Simulation summary

## Zr<sub>2</sub>CN (P3m1, No. 156)
r2SCAN+SOC results
energy of formation: -1.55 eV per atom

## Ti<sub>2</sub>NbSi<sub>2</sub> (P4/mbm, No. 127)
r2SCAN+SOC results
energy of formation: -0.80 eV per atom

## TiRuSi<sub>2</sub> (Pmn2<sub>1</sub>, No. 31)
GGA-PBEsol results
energy of formation: -0.67 eV per atom

## RbCs<sub>5</sub>P<sub>2</sub> (P3m1, No. 156)
HSE results
energy of formation: -0.14 eV per atom

## VRe (Pm-3m, No. 221)
optB88-vdW results
energy of formation: -0.38 eV per atom

## Na<sub>2</sub>YScS<sub>4</sub> (P2/m, No. 10)
optPBE-vdW results
energy of formation: -1.99 eV per atom

## Pt<sub>4</sub>SiGe<sub>3</sub> (Pmm2, No. 25)
LDA results
energy of formation: 0.46 eV per atom

## Li<sub>2</sub>RaGeSe<sub>4</sub> (I-42m, No. 121)
MS0 results
energy of formation: -1.24 eV per atom

## Pb<sub>2</sub>Cd<sub>2</sub>S<sub>3</sub>Te (Cm, No. 8)
HSE results
energy of formation: -0.53 eV per atom

## Co4HfNbSi4 (Cmmm)
r2SCAN-L results
energy of formation: -0.57 eV per atom

## Sr2InSbO6 (C2/m)
HSE results
energy of formation: -2.21 eV per atom

## FeCuB2 (Imm2)
OFR2 results
energy of formation: 0.21 eV per atom

## Cs<sub>2</sub>K<sub>2</sub>Cd<sub>2</sub>Te<sub>3</sub>Se (C2, No. 5)
optB88-vdW results
energy of formation: -0.87 eV per atom

## TiAl (P2<sub>1</sub>/m, No. 11)
rev-vdW-DF2 results
energy of formation: -0.37 eV per atom
lab value: TiAl (P4/mmm): formation enthalpy = -75 kJ/mol

## KBrCl<sub>2</sub> (R-3m, No. 166)
HSE results
energy of formation: -1.06 eV per atom

## MgIn<sub>2</sub>Se<sub>2</sub>Te<sub>2</sub> (P1, No. 1)
GGA-PBEsol results
energy of formation: -0.57 eV per atom